First-principles data

Task: estimate the HSE06 on r2SCAN+rVV10 geometries result for a Pca2_1 ZrO2 (001) slab in vacuum (6 cation layers) (polar axis c, at -1.5% biaxial strain, with 1 × (OH⁻ added on the positive face and H⁺ added on the negative face) per 26 Å² cell) (remark: not checked against measurements; rough, as the bare film leaves this phase).
Answer: E(products) − E(reactants) per pair of charges put on the faces when the bare slab takes up H2O -0.123 eV